At the r2SCAN+rVV10 level, C15H18N2O4S (P-1) shows an average C Bader charge of 0.20 e, an average H Bader charge of 0.10 e, an average O Bader charge of -1.31 e, an average N Bader charge of -1.35 e and an average S Bader charge of 3.17 e.
At the r²SCAN level, the chromium cobalt phosphide CrCoP2 (Pmn2_1) shows an elastic stiffness constant C11 of 229 GPa, an elastic stiffness constant C12 of 75.4 GPa, an elastic stiffness constant C13 of 100 GPa, an elastic stiffness constant C22 of 331 GPa, an elastic stiffness constant C23 of 92.5 GPa and an elastic stiffness constant C33 of 294 GPa.
At the r²SCAN level, the lanthanum yttrium silicide La2YSi2 (P4/mbm) shows a site-resolved magnetic moment (La) of 0.05 μB and a site-resolved magnetic moment (Y) of 0.18 μB.
At the r2SCAN+U+rVV10 level, the barium strontium manganese bromide BaSr2MnBr8 (P2/m) shows a site-resolved magnetic moment (Mn) of 4.58 μB.
At the HSE06 level, ordered YAgSe1.5S0.5 (Cm) shows a theoretical E_g^dir of 1.82 eV and a theoretical E_gap with SO coupling of 1.82 eV.
According to r2SCAN shifted to the HSE06 gap, the rhenium oxide ReO2 (Pbcn) has a refractive index n along [100] at λ = 589 nm of 1.98, a refractive index along the b axis at 589 nm of 2.74 and a RI at 589 nm (along c) of 3.07.
At the r²SCAN level, RhPt5In2 (Pbam) shows a density of states at the Fermi level with spin-orbit coupling of 0.86 per eV per atom.
At the r²SCAN level, the La-Al-Sn compound La3Al3Sn2 (Cmcm) shows a real part of the dielectric constant at a wavelength of 633 nm of 3.8 and an imaginary relative permittivity (2nk) at 633 nm of 17.